{"formula": "fluorine-modified reconstructed m-HfO2(001), with O replaced by 2 F (5.7 per 100 Å²)", "case": "recoil ejection of HfF4 from the surface, HfF4 kicked as a unit along the outward surface normal, shared ligands included, bound by 3 Hf-O and 3 F-Hf bonds, Hf 1.69 Å below the topmost atom, 1.06 nm² supercell, T = 0 K", "xc": "PBEsol on r2SCAN geometries", "remark": "not checked against measurements", "energy to remove a neutral HfF4 fragment to infinity without any relaxation [eV]": 9.97}
{"formula": "clean Si(100)-p(2×2) buckled-dimer surface after addition of 13.5 Br atoms per nm²", "case": "recoil ejection of Br from the surface, topmost Br, bonded to 1 surface Si atom, initial velocity along the outward normal, 1.18 nm² supercell, T = 0 K", "xc": "HSE06 on r2SCAN geometries", "remark": "the same calculation in r2SCAN missed its lab check on differences between elements' cohesive energies", "unrelaxed removal energy of neutral Br (all atoms fixed) [eV]": 3.56}